Computed values

Task: estimate the PBEsol ΔSCF on r2SCAN+rVV10 geometries result for a surface Cu atom (bonded to 8 Cu, and to N of the adsorbate; 0.2 Å above the adsorbate-free surface's top heavy atom; one of 2 alike) beside intact adsorbed SiMe2(NMe2)2 on pristine Cu(100) (adsorbed at a surface density of 0.99 × 10¹⁴ per cm²) (remark: its lab check passed, but had no case like this).
Answer: Cu 2p3/2 binding energy (referenced to the Fermi level, calibrated to one measured line) 932.37 eV and Cu 2p3/2 core-level shift with respect to the substrate line -0.44 eV